DFT results

r2SCAN+rVV10 predicts that KCdSb in Pnma has a hole mass in the heaviest direction of 0.74 mₑ, a holes' distance to the next band at their edge of 0.03 eV, an electrons' least distance to the next band, among the states near their edge of 0.19 eV, a holes' least distance to the next band, among the states near their edge of 0.00 eV, a mean mass of the heavier carrier of 0.68 mₑ and a contrast between the electrons' and the holes' directions of 2.6.
r2SCAN meta-GGA gives Rb2O2 in Immm a hole mass in the heaviest direction of 4.06 mₑ, a holes' distance to the next band at their edge of 0.53 eV, an electrons' least distance to the next band, among the states near their edge of 1.44 eV, a holes' least distance to the next band, among the states near their edge of 0.36 eV, a distance from the electrons' edge to the other spin's of 0.00 eV and a distance from the holes' edge to the other spin's of 0.00 eV.
r2SCAN+rVV10 predicts that CaAlSnH in P3m1 has a hole mass in the heaviest direction of 0.85 mₑ, a holes' distance to the next band at their edge of 0.00 eV, an electrons' least distance to the next band, among the states near their edge of 0.95 eV, a holes' least distance to the next band, among the states near their edge of 0.00 eV, a mean mass of the heavier carrier of 0.29 mₑ and a contrast between the electrons' and the holes' directions of 1.3.
r2SCAN meta-GGA predicts that FeCa2N2 in C2/m has a hole mass in the heaviest direction of 47.6 mₑ, a holes' distance to the next band at their edge of 0.45 eV, an electrons' least distance to the next band, among the states near their edge of 0.00 eV and a holes' least distance to the next band, among the states near their edge of 0.29 eV.
r2SCAN meta-GGA gives CuCs2SbCl6 in Fm-3m a hole mass in the heaviest direction of 0.551 mₑ, a holes' distance to the next band at their edge of 0.53 eV and a mean mass of the heavier carrier of 0.55 mₑ.
r2SCAN+rVV10 gives BaCd2As2 in P-3m1 a hole mass in the heaviest direction of 1.04 mₑ, a holes' distance to the next band at their edge of 0.21 eV, an electrons' least distance to the next band, among the states near their edge of 0.00 eV, a holes' least distance to the next band, among the states near their edge of 0.12 eV, a mean mass of the heavier carrier of 0.25 mₑ and a contrast between the electrons' and the holes' directions of 31.8.
r2SCAN meta-GGA gives HfOS in P213 a hole mass in the heaviest direction of 1.28 mₑ, a holes' distance to the next band at their edge of 0.00 eV, an electrons' least distance to the next band, among the states near their edge of 0.00 eV and a holes' least distance to the next band, among the states near their edge of 0.00 eV.
r2SCAN meta-GGA predicts that MgSb2O6 (magnesium antimonate) in P42/mnm has a hole mass in the heaviest direction of 1.94 mₑ, a holes' distance to the next band at their edge of 0.74 eV, an electrons' least distance to the next band, among the states near their edge of 1.97 eV, a holes' least distance to the next band, among the states near their edge of 0.35 eV, a distance from the electrons' edge to the other spin's of 0.00 eV and a distance from the holes' edge to the other spin's of 0.00 eV.
r2SCAN meta-GGA gives alpha-LiSiON a hole mass in the heaviest direction of 4.79 mₑ, a holes' distance to the next band at their edge of 0.01 eV, an electrons' least distance to the next band, among the states near their edge of 1.03 eV and a holes' least distance to the next band, among the states near their edge of 0.00 eV.
r2SCAN+rVV10 gives AgTlS in Pnma a hole mass in the heaviest direction of 1.08 mₑ, a holes' distance to the next band at their edge of 0.10 eV, an electrons' least distance to the next band, among the states near their edge of 0.34 eV, a holes' least distance to the next band, among the states near their edge of 0.02 eV and a mean mass of the heavier carrier of 0.79 mₑ.
r2SCAN meta-GGA gives smithsonite (ZnCO3) in R-3c a hole mass in the heaviest direction of 3.59 mₑ, a holes' distance to the next band at their edge of 0.95 eV, a least vertical distance from the electrons' band to the next, near its edge of 0.18 eV and a holes' least distance to the next band, among the states near their edge of 0.37 eV.
r2SCAN meta-GGA gives BiLiS2 in R-3m a hole mass in the heaviest direction of 1.48 mₑ, a holes' distance to the next band at their edge of 1.12 eV, an electrons' least distance to the next band, among the states near their edge of 0.93 eV, a holes' least distance to the next band, among the states near their edge of 0.96 eV, a distance from the electrons' edge to the other spin's of 0.00 eV and a distance from the holes' edge to the other spin's of 0.00 eV.